SiO2 on Si0.5Ge0.5(001) with the in-plane lattice parameter of the Si0.5Ge0.5 fixed to that of Si, Si dangling bond (backed by two Si and one Ge, a model of the Pb1 centre) near the interface, 1.0 Å into the Si0.5Ge0.5 from interface 1 by TASK (remark: one site in one model; the same calculation in HSE06 failed its lab check on Si and SiC) → 0/-1 CTL relative to the Si0.5Ge0.5 VBM 0.38 eV